Computed values

C17H11N3O3 (P21, no. 4) by r2SCAN+rVV10 => effective electron mass along c* 5.7 m_0, electron effective mass me* along the a direction 10 m_0
CsLaTiO4 (P21/m, no. 11) by DFT-r2SCAN => effective mass of electrons along the crystallographic b axis 0.76 m_0, electron effective mass along a direction 12° from [100] 1.0 m_0, me* (12° from c*) 1.6 m_0
cesium tetratellurite (I-42d, no. 122) by DFT-r2SCAN => in-plane (ab) electron effective mass 1.2 m_0, electron mass parallel to the c-axis 0.90 m_0
RbBe2RhF8 (R-3m) by DFT-r2SCAN => in-plane (ab) electron effective mass 11 m_0